crystal  symmetry  system  method  remark  result
c-BN  -  compare: structure  LDA against the same structure relaxed again  -  LDA energy relative to the lower-energy structure reported for its trial -61 meV atom⁻¹
Ti₄Mn₆GeSi  No. 164  -  r2SCAN  the magnetic order is undecided  total magnetic moment per atom 0.19 μB/atom
HfRu₂Se₆  No. 193  -  r2SCAN+rVV10  -  E_form -0.69 eV per atom
VSbO₄  No. 109  -  r2SCAN+U  -  total magnetic moment per atom 0.33 μB/atom
LiFeRh4Al6  P-3m1  -  r2SCAN  -  G-modulus 91 GPa; E-modulus 231 GPa
ScHf₅Nb₂Mn₁₁  No. 6  -  r2SCAN  the magnetic order is undecided  total magnetic moment per atom 0.11 μB/atom
KCaGd2Y3O5Cl6  Cm  -  r2SCAN  -  ρ_calc 3.80 g/cc; cohesive energy (E_coh) 5.60 eV per atom
BaV₂Sb₂  No. 2  -  r2SCAN  the magnetic order is undecided  largest local moment 1.87 μB; saturation magnetization 0.00 T; abs(P(E_F)) 0.00 %